Computed values

Hf1 N3 Ti1 V1 (112̄0) (P3m1), 9.2 Å film
functional: DFT (PBE)
remark: doubtful
DOS within ~0.2 eV of EF: 0.512 states/eV per atom

Ge1 Ru1 Sc1 (101̄0) (P6̄2m), 5.9 Å film
functional: r2SCAN meta-GGA
workfunction: 3.89 eV

ordered Ga₀.₈Al₀.₂As (Cm), neutral Ga-site vacancy (site 1 of 4), 30-atom cell, from the pure elements
functional: DFT-LDA
remark: doubtful: it includes the strain energy of another functional's geometry
formation enthalpy: 3.91 eV

α-cristobalite silica (100) (P4₁2₁2), 10.2 Å film
functional: PBE+D3
E_vac − E_VBM: 7.15 eV
experiment: SiO2 (amorphous): ionisation energy = 9.4 eV

Mn1 Nb1 P2 (101̄0) (P3̄m1), 5.6 Å film
functional: DFT (PBEsol)
average nearest-neighbor distance: 2.357 Å
separation of the film's two opposite outermost atomic planes: 4.920 Å
shortest nearest-neighbor distance: 2.329 Å

Al5 Cu3 Ni2 (Cm)
functional: r2SCAN meta-GGA
DOS within ~0.2 eV of EF: 0.274 states/eV per atom

ordered GaTe₀.₂₅Se₀.₇₅ (P3m1), neutral Ga-on-Te antisite, 32-atom cell, from the pure elements
functional: PET-OMat-S (machine-learned potential)
remark: doubtful: it includes the strain energy of another functional's geometry
formation enthalpy: 1.94 eV

B20 nickel monosilicide (001) (P2₁3), 8.9 Å film
functional: WC
remark: doubtful: it includes the strain energy of another functional's geometry
surface energy per unit area: 1.20 J m-2